1. cubic Y2O3 [Ia-3], substitutional cerium impurity at the yttrium site, Wyckoff 8a site, 6-fold coordinated by O, mean neighbour distance 2.28 Å: HSE (remark: not checked against measurements) highest thermodynamically stable charge state 1 e
2. alpha-Si3N4 [P31c], substitutional erbium impurity at the silicon site, at the 6c position, 4 × N at ⟨d⟩ = 1.74 Å: HSE (remark: not checked against measurements) highest thermodynamically stable charge state 1 e, lowest stable charge state q -1 e
3. ZnInGaO4 [R3m], Al on Zn's site: HSE (remark: a further charge may be stable; this method missed its lab check) highest thermodynamically stable charge state 1 e, lowest stable charge state q 0.00 e
4. wurtzite CdS, magnesium in an interstitial position: DD-RSH-CAM (remark: a further charge may be stable; a lower state may be missing; this method missed its lab check) highest thermodynamically stable charge state 2 e, lowest stable charge state q 0.00 e